Relaxed structures from a DFT study of Si3H8 adsorbed on Si-terminated tetragonal MoSi2(112) precovered with 5.6 I per nm²

They can include metastable forms and reference structures, such as a clean host or a free molecule. Learned potentials proposed many of the starting structures, and made any amorphous part.

A slab (H8I7Mo24Si63), relaxed in rev-vdW-DF2 with the first 48 atoms held:
102
Lattice="12.8556 0 0 -3.222 9.6417 0 0 0 30" pbc="T T F"
Si 3.178 3.18 6
Si 9.606 3.18 6
Si -0.039 6.394 6
Si 6.389 6.394 6
Si 3.172 9.608 6
Si 9.6 9.608 6
Si 5.609 2.397 6.673
Si 12.036 2.397 6.673
Si 2.392 5.611 6.673
Si 8.82 5.611 6.673
Si -0.825 8.825 6.673
Si 5.603 8.825 6.673
Mo 1.581 1.583 7.321
Mo 8.009 1.583 7.321
Mo 4.793 4.797 7.321
Mo 11.22 4.797 7.321
Mo 1.576 8.011 7.321
Mo 8.004 8.011 7.321
Si 3.982 0.769 7.968
Si 10.41 0.769 7.968
Si 0.765 3.983 7.968
Si 7.193 3.983 7.968
Si 3.977 7.197 7.968
Si 10.404 7.197 7.968
Si 3.196 3.199 8.641
Si 9.624 3.199 8.641
Si -0.02 6.413 8.641
Si 6.407 6.413 8.641
Si 3.191 9.627 8.641
Si 9.619 9.627 8.641
Mo 5.597 2.385 9.289
Mo 12.024 2.385 9.289
Mo 2.38 5.599 9.289
Mo 8.808 5.599 9.289
Mo -0.836 8.813 9.289
Mo 5.591 8.813 9.289
Si 1.57 1.571 9.937
Si 7.997 1.571 9.937
Si 4.781 4.785 9.937
Si 11.209 4.785 9.937
Si 1.564 7.999 9.937
Si 7.992 7.999 9.937
Si 4 0.787 10.609
Si 10.428 0.787 10.609
Si 0.784 4.001 10.609
Si 7.212 4.001 10.609
Si 3.995 7.215 10.609
Si 10.423 7.215 10.609
Mo 3.195 3.192 11.24
Mo 3.183 9.619 11.233
Mo 9.618 9.629 11.238
Mo 9.605 3.2 11.263
Mo -0.01 6.411 11.263
Mo 6.41 6.391 11.254
Si -0.794 2.402 11.86
Si 5.551 2.445 11.86
Si 2.406 5.614 11.88
Si 8.815 5.611 11.867
Si -0.817 8.82 11.865
Si 5.571 8.835 11.891
Si 8.118 1.536 12.632
Si 1.61 8.029 12.644
Si 1.576 1.568 12.747
Si 8.018 8.004 12.737
Si 4.776 4.774 12.775
Si 11.243 4.795 12.783
Mo 3.995 0.768 13.149
Mo 10.473 0.798 13.128
Mo 0.805 4.004 13.126
Mo 10.436 7.229 13.109
Mo 7.251 4.04 13.246
Mo 4.023 7.217 13.163
Si 9.661 3.14 13.849
Si 6.426 6.369 13.811
Si 9.596 9.589 13.834
Si 3.176 3.076 13.872
Si -0.008 6.396 13.863
Si 6.191 1.716 14.041
Si -0.722 2.436 14.469
Si 2.635 5.434 14.473
Si 9.113 5.564 14.456
Si 5.944 8.671 14.473
Si -0.873 8.905 14.471
Si 2.872 9.055 14.496
I 6.546 3.316 15.996
I 2.867 5.054 16.949
I 9.211 5.698 16.942
I 6.289 8.672 16.94
I 2.385 8.997 16.944
I -1.405 9.198 16.907
I -0.843 2.574 16.954
H -0.341 6.037 17.986
Si -0.12 6.205 19.453
H 0.997 7.181 19.661
H 1.668 3.545 19.834
H -2.455 8.375 19.981
H 9.652 6.086 20.245
H -0.687 3.185 20.286
Si 0.444 4.151 20.441
Si -2.063 7.024 20.487
H 0.686 4.351 21.902
H -1.845 7.117 21.963

A slab (H8I7Mo24Si63), relaxed in rev-vdW-DF2 with the first 48 atoms held:
102
Lattice="12.8556 0 0 -3.222 9.6417 0 0 0 30" pbc="T T F"
Si 3.178 3.18 6
Si 9.606 3.18 6
Si -0.039 6.394 6
Si 6.389 6.394 6
Si 3.172 9.608 6
Si 9.6 9.608 6
Si 5.609 2.397 6.673
Si 12.036 2.397 6.673
Si 2.392 5.611 6.673
Si 8.82 5.611 6.673
Si -0.825 8.825 6.673
Si 5.603 8.825 6.673
Mo 1.581 1.583 7.321
Mo 8.009 1.583 7.321
Mo 4.793 4.797 7.321
Mo 11.22 4.797 7.321
Mo 1.576 8.011 7.321
Mo 8.004 8.011 7.321
Si 3.982 0.769 7.968
Si 10.41 0.769 7.968
Si 0.765 3.983 7.968
Si 7.193 3.983 7.968
Si 3.977 7.197 7.968
Si 10.404 7.197 7.968
Si 3.196 3.199 8.641
Si 9.624 3.199 8.641
Si -0.02 6.413 8.641
Si 6.407 6.413 8.641
Si 3.191 9.627 8.641
Si 9.619 9.627 8.641
Mo 5.597 2.385 9.289
Mo 12.024 2.385 9.289
Mo 2.38 5.599 9.289
Mo 8.808 5.599 9.289
Mo -0.836 8.813 9.289
Mo 5.591 8.813 9.289
Si 1.57 1.571 9.937
Si 7.997 1.571 9.937
Si 4.781 4.785 9.937
Si 11.209 4.785 9.937
Si 1.564 7.999 9.937
Si 7.992 7.999 9.937
Si 4 0.787 10.609
Si 10.428 0.787 10.609
Si 0.784 4.001 10.609
Si 7.212 4.001 10.609
Si 3.995 7.215 10.609
Si 10.423 7.215 10.609
Mo 3.186 9.619 11.242
Mo 3.198 3.2 11.264
Mo 9.627 3.204 11.253
Mo -0.015 6.403 11.294
Mo 6.402 6.404 11.256
Mo 9.617 9.629 11.25
Si 5.614 2.393 11.874
Si 12.04 2.412 11.868
Si 8.826 5.607 11.864
Si -0.817 8.842 11.868
Si 5.602 8.838 11.856
Si 2.382 5.601 11.986
Si 4.857 4.772 12.584
Si 1.568 1.591 12.701
Si 8.005 1.56 12.75
Si 1.626 8.042 12.72
Si 7.98 8.006 12.73
Si 11.209 4.8 12.77
Mo 4.014 0.821 13.138
Mo 10.431 0.792 13.117
Mo 7.237 3.997 13.141
Mo 4.06 7.23 13.141
Mo 10.384 7.24 13.116
Mo 0.769 3.94 13.178
Si 9.604 3.15 13.838
Si -0.183 6.718 13.809
Si 9.559 9.591 13.83
Si 3.174 3.15 13.862
Si 6.421 6.344 13.851
Si 3.212 9.531 13.852
Si 5.907 2.209 14.485
Si 12.06 2.344 14.476
Si 8.909 5.627 14.476
Si 5.831 8.75 14.461
Si -0.963 9.114 14.496
Si 3.583 5.395 14.721
I 0.73 5.34 15.738
I 6.164 1.716 16.942
I 6.058 8.748 16.937
I 11.927 2.224 16.982
I 4.505 5.138 17.025
I 9.021 5.546 16.968
I -0.961 9.042 16.995
H 2.351 7.728 17.545
H 2.088 3.203 18.239
H -0.392 5.798 18.914
Si 2.218 7.641 19.029
H 1.599 8.908 19.528
Si 1.9 3.701 19.632
H 3.58 7.511 19.631
Si 0.882 5.822 19.706
H 3.236 3.767 20.302
H 1.042 2.724 20.371
H 0.506 6.068 21.136

A slab (H8I7Mo24Si63), relaxed in rev-vdW-DF2 with the first 48 atoms held:
102
Lattice="12.8556 0 0 -3.222 9.6417 0 0 0 30" pbc="T T F"
Si 3.178 3.18 6
Si 9.606 3.18 6
Si -0.039 6.394 6
Si 6.389 6.394 6
Si 3.172 9.608 6
Si 9.6 9.608 6
Si 5.609 2.397 6.673
Si 12.036 2.397 6.673
Si 2.392 5.611 6.673
Si 8.82 5.611 6.673
Si -0.825 8.825 6.673
Si 5.603 8.825 6.673
Mo 1.581 1.583 7.321
Mo 8.009 1.583 7.321
Mo 4.793 4.797 7.321
Mo 11.22 4.797 7.321
Mo 1.576 8.011 7.321
Mo 8.004 8.011 7.321
Si 3.982 0.769 7.968
Si 10.41 0.769 7.968
Si 0.765 3.983 7.968
Si 7.193 3.983 7.968
Si 3.977 7.197 7.968
Si 10.404 7.197 7.968
Si 3.196 3.199 8.641
Si 9.624 3.199 8.641
Si -0.02 6.413 8.641
Si 6.407 6.413 8.641
Si 3.191 9.627 8.641
Si 9.619 9.627 8.641
Mo 5.597 2.385 9.289
Mo 12.024 2.385 9.289
Mo 2.38 5.599 9.289
Mo 8.808 5.599 9.289
Mo -0.836 8.813 9.289
Mo 5.591 8.813 9.289
Si 1.57 1.571 9.937
Si 7.997 1.571 9.937
Si 4.781 4.785 9.937
Si 11.209 4.785 9.937
Si 1.564 7.999 9.937
Si 7.992 7.999 9.937
Si 4 0.787 10.609
Si 10.428 0.787 10.609
Si 0.784 4.001 10.609
Si 7.212 4.001 10.609
Si 3.995 7.215 10.609
Si 10.423 7.215 10.609
Mo 3.195 3.185 11.237
Mo 3.184 9.618 11.229
Mo 9.617 3.179 11.283
Mo -0.015 6.41 11.262
Mo 6.411 6.402 11.268
Mo 9.595 9.636 11.262
Si 5.555 8.847 11.847
Si 5.554 2.44 11.854
Si 12.05 2.404 11.859
Si 2.404 5.605 11.865
Si 8.819 5.615 11.872
Si -0.811 8.819 11.863
Si 8.123 1.537 12.644
Si 1.601 8.02 12.633
Si 1.599 1.575 12.724
Si 8.032 8.001 12.733
Si -1.585 4.807 12.772
Si 4.766 4.756 12.775
Mo 0.822 4.009 13.112
Mo -2.413 7.233 13.116
Mo 4 7.207 13.145
Mo 3.998 0.762 13.15
Mo 7.256 4.026 13.234
Mo 10.475 0.813 13.275
Si 9.687 3.188 13.844
Si 6.447 6.292 13.825
Si -3.196 9.579 13.842
Si 3.196 3.074 13.88
Si 0.011 6.39 13.869
Si 6.189 1.71 14.039
Si 5.835 8.505 14.252
Si -0.504 2.364 14.454
Si 2.642 5.423 14.464
Si 9.172 5.531 14.462
Si -0.796 8.853 14.478
Si 2.866 9.054 14.481
I 6.582 3.288 16.002
I 9.855 0.209 16.188
I -0.566 2.732 16.938
I 2.926 5.045 16.943
I -1.209 9.135 16.937
I 9.107 5.811 16.953
I 2.675 8.967 16.985
H -0.298 5.986 18.049
Si -0.071 6.214 19.507
H 1.007 7.241 19.672
H 1.867 3.68 19.981
H -2.5 8.29 19.96
H 9.718 5.982 20.327
H -0.473 3.173 20.353
Si 0.588 4.212 20.542
Si -2.043 6.982 20.523
H 0.766 4.433 22.009
H -1.826 7.15 21.992

A slab (H8I7Mo24Si63), relaxed in rev-vdW-DF2 with the first 48 atoms held:
102
Lattice="12.8556 0 0 -3.222 9.6417 0 0 0 30" pbc="T T F"
Si 3.178 3.18 6
Si 9.606 3.18 6
Si -0.039 6.394 6
Si 6.389 6.394 6
Si 3.172 9.608 6
Si 9.6 9.608 6
Si 5.609 2.397 6.673
Si 12.036 2.397 6.673
Si 2.392 5.611 6.673
Si 8.82 5.611 6.673
Si -0.825 8.825 6.673
Si 5.603 8.825 6.673
Mo 1.581 1.583 7.321
Mo 8.009 1.583 7.321
Mo 4.793 4.797 7.321
Mo 11.22 4.797 7.321
Mo 1.576 8.011 7.321
Mo 8.004 8.011 7.321
Si 3.982 0.769 7.968
Si 10.41 0.769 7.968
Si 0.765 3.983 7.968
Si 7.193 3.983 7.968
Si 3.977 7.197 7.968
Si 10.404 7.197 7.968
Si 3.196 3.199 8.641
Si 9.624 3.199 8.641
Si -0.02 6.413 8.641
Si 6.407 6.413 8.641
Si 3.191 9.627 8.641
Si 9.619 9.627 8.641
Mo 5.597 2.385 9.289
Mo 12.024 2.385 9.289
Mo 2.38 5.599 9.289
Mo 8.808 5.599 9.289
Mo -0.836 8.813 9.289
Mo 5.591 8.813 9.289
Si 1.57 1.571 9.937
Si 7.997 1.571 9.937
Si 4.781 4.785 9.937
Si 11.209 4.785 9.937
Si 1.564 7.999 9.937
Si 7.992 7.999 9.937
Si 4 0.787 10.609
Si 10.428 0.787 10.609
Si 0.784 4.001 10.609
Si 7.212 4.001 10.609
Si 3.995 7.215 10.609
Si 10.423 7.215 10.609
Mo 3.186 9.619 11.242
Mo 9.616 9.631 11.25
Mo 3.198 3.199 11.262
Mo 9.628 3.204 11.253
Mo -0.014 6.403 11.295
Mo 6.401 6.403 11.255
Si 5.615 2.394 11.873
Si 12.039 2.412 11.869
Si 8.826 5.608 11.864
Si -0.818 8.844 11.866
Si 5.602 8.837 11.857
Si 2.382 5.6 11.984
Si 4.857 4.769 12.588
Si 1.569 1.592 12.698
Si 1.628 8.042 12.718
Si 7.977 8.004 12.73
Si 8.005 1.56 12.75
Si 11.21 4.8 12.767
Mo 4.015 0.821 13.138
Mo 10.432 0.792 13.12
Mo 7.239 3.998 13.139
Mo 4.06 7.227 13.145
Mo 10.382 7.242 13.113
Mo 0.771 3.941 13.179
Si 9.609 3.148 13.84
Si -0.186 6.728 13.807
Si 9.56 9.588 13.829
Si 3.175 3.146 13.86
Si 6.422 6.34 13.852
Si 3.215 9.53 13.852
Si 5.92 2.207 14.484
Si -0.775 2.329 14.48
Si 8.92 5.618 14.475
Si 5.843 8.739 14.46
Si -0.962 9.114 14.492
Si 3.564 5.386 14.715
I 0.693 5.353 15.737
I 6.242 1.742 16.938
I 6.077 8.691 16.937
I 12.011 2.199 16.989
I 9.028 5.529 16.967
I -0.928 9.035 16.986
I 4.342 5.066 17.064
H 2.441 7.91 17.708
H -0.457 5.995 18.978
Si 2.177 7.831 19.178
H 1.555 4.693 19.321
H 1.425 9.062 19.585
Si 0.854 5.959 19.698
H 5.013 6.596 20.049
H 4.985 9.018 20.176
Si 4.177 7.782 20.406
H 0.589 5.933 21.168
H 3.846 7.7 21.861

A slab (H8I7Mo24Si63), relaxed in rev-vdW-DF2 with the first 48 atoms held:
102
Lattice="12.8556 0 0 -3.222 9.6417 0 0 0 30" pbc="T T F"
Si 3.178 3.18 6
Si 9.606 3.18 6
Si -0.039 6.394 6
Si 6.389 6.394 6
Si 3.172 9.608 6
Si 9.6 9.608 6
Si 5.609 2.397 6.673
Si 12.036 2.397 6.673
Si 2.392 5.611 6.673
Si 8.82 5.611 6.673
Si -0.825 8.825 6.673
Si 5.603 8.825 6.673
Mo 1.581 1.583 7.321
Mo 8.009 1.583 7.321
Mo 4.793 4.797 7.321
Mo 11.22 4.797 7.321
Mo 1.576 8.011 7.321
Mo 8.004 8.011 7.321
Si 3.982 0.769 7.968
Si 10.41 0.769 7.968
Si 0.765 3.983 7.968
Si 7.193 3.983 7.968
Si 3.977 7.197 7.968
Si 10.404 7.197 7.968
Si 3.196 3.199 8.641
Si 9.624 3.199 8.641
Si -0.02 6.413 8.641
Si 6.407 6.413 8.641
Si 3.191 9.627 8.641
Si 9.619 9.627 8.641
Mo 5.597 2.385 9.289
Mo 12.024 2.385 9.289
Mo 2.38 5.599 9.289
Mo 8.808 5.599 9.289
Mo -0.836 8.813 9.289
Mo 5.591 8.813 9.289
Si 1.57 1.571 9.937
Si 7.997 1.571 9.937
Si 4.781 4.785 9.937
Si 11.209 4.785 9.937
Si 1.564 7.999 9.937
Si 7.992 7.999 9.937
Si 4 0.787 10.609
Si 10.428 0.787 10.609
Si 0.784 4.001 10.609
Si 7.212 4.001 10.609
Si 3.995 7.215 10.609
Si 10.423 7.215 10.609
Mo 3.195 3.191 11.239
Mo 3.183 9.62 11.233
Mo 9.618 9.629 11.238
Mo 9.605 3.2 11.264
Mo -0.01 6.411 11.263
Mo 6.41 6.391 11.254
Si -0.794 2.402 11.86
Si 5.551 2.445 11.86
Si 2.406 5.614 11.879
Si 8.815 5.611 11.868
Si -0.817 8.82 11.865
Si 5.571 8.835 11.892
Si 8.118 1.536 12.632
Si 1.609 8.029 12.642
Si 1.575 1.568 12.746
Si 8.018 8.004 12.737
Si 4.776 4.774 12.776
Si 11.243 4.795 12.784
Mo 3.994 0.768 13.149
Mo 10.473 0.798 13.129
Mo 0.805 4.004 13.125
Mo 10.435 7.23 13.109
Mo 7.252 4.04 13.248
Mo 4.022 7.218 13.163
Si 9.662 3.142 13.85
Si 6.425 6.369 13.812
Si 9.595 9.59 13.834
Si 3.176 3.075 13.87
Si -0.009 6.397 13.863
Si 6.192 1.714 14.041
Si -0.722 2.438 14.471
Si 2.636 5.433 14.469
Si 9.11 5.568 14.457
Si 5.942 8.672 14.474
Si -0.879 8.912 14.472
Si 2.866 9.053 14.495
I 6.558 3.311 15.999
I 2.901 5.043 16.939
I 9.222 5.707 16.943
I 6.27 8.673 16.943
I 2.372 8.996 16.943
I -1.414 9.212 16.904
I -0.829 2.605 16.955
H -0.069 6.205 18.056
Si -0.37 6.023 19.505
H 4.039 7.12 19.462
H -1.37 4.92 19.656
H -0.981 7.282 20.033
H 2.17 4.248 20.289
H 2.501 8.583 20.633
Si 1.56 5.537 20.748
Si 3.173 7.247 20.671
H 4.039 7.194 21.887
H 1.145 5.352 22.176

A slab (H8I7Mo24Si63), relaxed in rev-vdW-DF2 with the first 48 atoms held:
102
Lattice="12.8556 0 0 -3.222 9.6417 0 0 0 30" pbc="T T F"
Si 3.178 3.18 6
Si 9.606 3.18 6
Si -0.039 6.394 6
Si 6.389 6.394 6
Si 3.172 9.608 6
Si 9.6 9.608 6
Si 5.609 2.397 6.672
Si 12.036 2.397 6.672
Si 2.392 5.611 6.672
Si 8.82 5.611 6.672
Si -0.825 8.824 6.672
Si 5.603 8.824 6.672
Mo 1.581 1.583 7.32
Mo 8.009 1.583 7.32
Mo 4.793 4.797 7.32
Mo 11.22 4.797 7.32
Mo 1.576 8.01 7.32
Mo 8.004 8.01 7.32
Si 3.982 0.769 7.968
Si 10.41 0.769 7.968
Si 0.765 3.983 7.968
Si 7.193 3.983 7.968
Si 3.977 7.197 7.968
Si 10.404 7.197 7.968
Si 3.196 3.199 8.641
Si 9.624 3.199 8.641
Si -0.02 6.413 8.641
Si 6.407 6.413 8.641
Si 3.191 9.627 8.641
Si 9.619 9.627 8.641
Mo 5.597 2.385 9.289
Mo 12.024 2.385 9.289
Mo 2.38 5.599 9.289
Mo 8.808 5.599 9.289
Mo -0.836 8.813 9.289
Mo 5.591 8.813 9.289
Si 1.57 1.571 9.937
Si 7.997 1.571 9.937
Si 4.781 4.785 9.937
Si 11.209 4.785 9.937
Si 1.564 7.999 9.937
Si 7.992 7.999 9.937
Si 4 0.787 10.609
Si 10.428 0.787 10.609
Si 0.784 4.001 10.609
Si 7.212 4.001 10.609
Si 3.995 7.215 10.609
Si 10.423 7.215 10.609
Mo 3.186 9.619 11.243
Mo 3.198 3.2 11.264
Mo 9.627 3.204 11.253
Mo -0.015 6.403 11.293
Mo 6.401 6.403 11.256
Mo 9.617 9.63 11.251
Si 5.615 2.394 11.873
Si 12.039 2.412 11.868
Si 8.826 5.608 11.863
Si -0.818 8.844 11.866
Si 5.602 8.837 11.857
Si 2.382 5.601 11.983
Si 4.856 4.77 12.591
Si 1.57 1.592 12.696
Si 1.628 8.043 12.72
Si 7.976 8.005 12.732
Si 8.007 1.562 12.75
Si 11.209 4.799 12.764
Mo 4.014 0.822 13.137
Mo 10.433 0.792 13.12
Mo 7.239 3.998 13.139
Mo 4.059 7.227 13.146
Mo 10.381 7.242 13.113
Mo 0.771 3.94 13.176
Si 9.611 3.149 13.84
Si -0.187 6.73 13.802
Si 9.563 9.586 13.831
Si 3.176 3.146 13.864
Si 6.421 6.342 13.853
Si 3.215 9.534 13.851
Si 5.909 2.215 14.484
Si -0.77 2.325 14.476
Si 8.919 5.618 14.472
Si 5.837 8.745 14.463
Si -0.955 9.11 14.497
Si 3.551 5.39 14.72
I 0.677 5.346 15.721
I 6.193 1.778 16.943
I 6.06 8.705 16.941
I 12.027 2.179 16.987
I 8.999 5.519 16.966
I -0.866 9.008 16.994
I 4.24 5.125 17.108
H -0.58 5.724 18.388
Si -0.452 5.829 19.874
H 1.309 3.171 20.092
H 10.067 8.003 20.115
H 0.666 6.782 20.167
H 9.273 5.728 20.416
H 11.8 2.761 20.459
Si 0.068 3.708 20.73
Si 10.388 6.676 20.723
H 0.28 3.781 22.207
H 10.477 6.834 22.205

A slab (I7Mo24Si60), relaxed in rev-vdW-DF2 with the first 48 atoms held:
91
Lattice="12.8556 0 0 -3.222 9.6417 0 0 0 30" pbc="T T F"
Si 3.178 3.18 6
Si 9.606 3.18 6
Si -0.039 6.394 6
Si 6.389 6.394 6
Si 3.172 9.608 6
Si 9.6 9.608 6
Si 5.609 2.397 6.673
Si 12.036 2.397 6.673
Si 2.392 5.611 6.673
Si 8.82 5.611 6.673
Si -0.825 8.825 6.673
Si 5.603 8.825 6.673
Mo 1.581 1.583 7.321
Mo 8.009 1.583 7.321
Mo 4.793 4.797 7.321
Mo 11.22 4.797 7.321
Mo 1.576 8.011 7.321
Mo 8.004 8.011 7.321
Si 3.982 0.769 7.968
Si 10.41 0.769 7.968
Si 0.765 3.983 7.968
Si 7.193 3.983 7.968
Si 3.977 7.197 7.968
Si 10.404 7.197 7.968
Si 3.196 3.199 8.641
Si 9.624 3.199 8.641
Si -0.02 6.413 8.641
Si 6.407 6.413 8.641
Si 3.191 9.627 8.641
Si 9.619 9.627 8.641
Mo 5.597 2.385 9.289
Mo 12.024 2.385 9.289
Mo 2.38 5.599 9.289
Mo 8.808 5.599 9.289
Mo -0.836 8.813 9.289
Mo 5.591 8.813 9.289
Si 1.57 1.571 9.937
Si 7.997 1.571 9.937
Si 4.781 4.785 9.937
Si 11.209 4.785 9.937
Si 1.564 7.999 9.937
Si 7.992 7.999 9.937
Si 4 0.787 10.609
Si 10.428 0.787 10.609
Si 0.784 4.001 10.609
Si 7.212 4.001 10.609
Si 3.995 7.215 10.609
Si 10.423 7.215 10.609
Mo 3.186 9.62 11.242
Mo 3.198 3.2 11.263
Mo 9.628 3.204 11.253
Mo -0.014 6.403 11.293
Mo 6.4 6.403 11.256
Mo 9.617 9.63 11.251
Si 5.615 2.394 11.873
Si 12.039 2.412 11.869
Si 8.825 5.609 11.863
Si -0.818 8.844 11.866
Si 5.602 8.837 11.857
Si 2.382 5.601 11.982
Si 4.857 4.769 12.595
Si 1.569 1.592 12.697
Si 8.007 1.562 12.749
Si 1.625 8.042 12.72
Si 7.977 8.004 12.733
Si 11.208 4.798 12.764
Mo 4.014 0.822 13.137
Mo 10.433 0.791 13.12
Mo 7.239 3.998 13.138
Mo 4.057 7.228 13.144
Mo 10.383 7.241 13.112
Mo 0.771 3.941 13.18
Si 9.611 3.148 13.84
Si -0.186 6.72 13.803
Si 3.214 9.535 13.849
Si 9.565 9.583 13.831
Si 3.176 3.144 13.862
Si 6.421 6.341 13.852
Si 5.91 2.215 14.482
Si -0.765 2.317 14.477
Si 8.921 5.616 14.472
Si 5.834 8.745 14.461
Si -0.948 9.1 14.496
Si 3.543 5.388 14.715
I 0.672 5.346 15.739
I 6.198 1.776 16.94
I 6.054 8.707 16.938
I 12.04 2.163 16.986
I 9.019 5.525 16.964
I -0.846 8.989 16.99
I 4.262 5.125 17.092
